Computed values

When aqueous [RuF(OH)3(H2O)2]⁻ (octahedral, doublet) is calculated with B3LYP-D4/C-PCM with no outer waters, the Ru-F distance is 2.047 angstrom, the shortest distance from Ru to a coordinated hydroxide oxygen is 1.964 angstrom, the length of the longest ruthenium–hydroxide bond is 2.048 angstrom, the shortest Ru–O(aqua) bond length is 2.182 angstrom and the maximum Ru–O distance to coordinated water is 2.196 angstrom.
We ran B3LYP-D4/C-PCM with no outer waters on aqueous [RuF(OH)(H2O)4]²⁺ (octahedral, triplet) and found that its Ru-F distance is 1.903 angstrom, its ruthenium–hydroxide bond length is 1.858 angstrom, its shortest Ru–O(aqua) bond length is 2.034 angstrom and its maximum Ru–O distance to coordinated water is 2.053 angstrom.